First-principles data

DFT-r2SCAN run on tetragonal Fe2PdAu (space group #123) finished: absorptive part of the interband relative permittivity at 0.5 eV = 81, absorptive part of the interband relative permittivity at 0.75 eV = 43, absorptive part of the interband relative permittivity at 1 eV = 39, absorptive part of the interband relative permittivity at 1.25 eV = 30, absorptive part of the interband relative permittivity at 1.5 eV = 25, absorptive part of the interband relative permittivity at 2 eV = 16
r2SCAN+rVV10 run on rhombohedral Zr2CBi2 (space group #166) finished: absorptive part of the interband relative permittivity at 0.5 eV = 22, absorptive part of the interband relative permittivity at 0.75 eV = 19, absorptive part of the interband relative permittivity at 1 eV = 21, absorptive part of the interband relative permittivity at 1.25 eV = 16, absorptive part of the interband relative permittivity at 1.5 eV = 24, absorptive part of the interband relative permittivity at 2 eV = 20
DFT-r2SCAN run on orthorhombic RbYbHfF7 (space group #63) finished: absorptive part of the interband relative permittivity at 0.5 eV = 0.39, absorptive part of the interband relative permittivity at 0.75 eV = 4.0, absorptive part of the interband relative permittivity at 1 eV = 2.0, absorptive part of the interband relative permittivity at 1.25 eV = 0.09, absorptive part of the interband relative permittivity at 1.5 eV = 0.08, absorptive part of the interband relative permittivity at 2 eV = 0.07
DFT-r2SCAN run on SrIn5Ga (space group P4/mmm) finished: absorptive part of the interband relative permittivity at 3 eV = 9.8, absorptive part of the interband relative permittivity at 5 eV = 2.8
DFT-r2SCAN run on ZrIr5Al4 (space group P4/mmm) finished: absorptive part of the interband relative permittivity at 0.5 eV = 36, absorptive part of the interband relative permittivity at 0.75 eV = 15, absorptive part of the interband relative permittivity at 1 eV = 9.6, absorptive part of the interband relative permittivity at 1.25 eV = 9.7, absorptive part of the interband relative permittivity at 1.5 eV = 13, absorptive part of the interband relative permittivity at 2 eV = 18
DFT-r2SCAN run on Zr5Ir2Bi2 (space group Cmce) finished: absorptive part of the interband relative permittivity at 0.5 eV = 46, absorptive part of the interband relative permittivity at 0.75 eV = 36, absorptive part of the interband relative permittivity at 1 eV = 35, absorptive part of the interband relative permittivity at 1.25 eV = 25, absorptive part of the interband relative permittivity at 1.5 eV = 23, absorptive part of the interband relative permittivity at 2 eV = 18
DFT-r2SCAN run on hexagonal CaPt4B (space group #191) finished: absorptive part of the interband relative permittivity at 0.5 eV = 59, absorptive part of the interband relative permittivity at 0.75 eV = 42, absorptive part of the interband relative permittivity at 1 eV = 36, absorptive part of the interband relative permittivity at 1.25 eV = 36, absorptive part of the interband relative permittivity at 1.5 eV = 25, absorptive part of the interband relative permittivity at 2 eV = 19
DFT-r2SCAN run on L21 ScAu2In finished: absorptive part of the interband relative permittivity at 3 eV = 11, absorptive part of the interband relative permittivity at 5 eV = 8.5